DFT results

At the LDA level, PtB (R-3m) shows a formation energy of -0.18 eV/atom.
According to MACE-MPA-0 (machine-learned potential), tetragonal PbGeAs₂ (I4̄2d) (remark: doubtful: it relaxed to a cell whose proportions differ from the given one's by over 8%) has a formation energy of 0.10 eV/atom.
According to OFR2, Y4Pt4GaSn (P4/mnc) (remark: doubtful: it includes the strain energy of another functional's geometry) has a formation energy of -1.11 eV/atom.
According to r²SCAN, tetragonal Cu₇Co (I4/mmm) (remark: doubtful: it includes the strain energy of another functional's geometry) has a formation energy of 0.07 eV/atom.
At the LDA level, hexagonal RuAl₃ (P6₃/mmc) (remark: doubtful: it includes the strain energy of another functional's geometry) shows a formation energy of -0.51 eV/atom.
According to PBEsol, K2AgAuTe2 (C2/m) has a formation energy of -0.54 eV/atom.
According to RPA@r2SCAN, tetragonal carbon dioxide (P4₂/mnm) has a formation energy of 0.22 eV/atom.
At the HSE06 level, triclinic Zn₂HgTe₃ (P1) shows a formation energy of -0.35 eV/atom.